Computed values

According to PBEsol, the (001) surface of SrAuSn2 (Cmcm) (4.6 Å film) (remark: doubtful) has a density of states within about 0.2 eV of the Fermi energy of 0.953 states/eV per atom. At the r²SCAN level, a (110) slab of Ta5Mo4Pt (P4/mmm, no. 123) (slab thickness = 6.8 Å) (remark: doubtful) shows a density of states within about 0.2 eV of the Fermi energy of 0.855 states/eV per atom. According to r²SCAN, a (100) film of MgPt2In (about 8 Å thick ({110} on the underlying tetragonal axes), with Cd for the outermost In) has a density of states within about 0.2 eV of the Fermi energy of 0.381 states/eV per atom. At the r²SCAN level, a (10-10) slab of Y6AlTe2 (P-62m, no. 189) (slab thickness = 21.3 Å) shows a density of states within about 0.2 eV of the Fermi energy of 1.157 states/eV per atom.